We ran r2SCAN on Ir<sub>12</sub>Sc<sub>2</sub>Si<sub>7</sub> in P-6 and found that its formation energy is -0.85 eV per atom.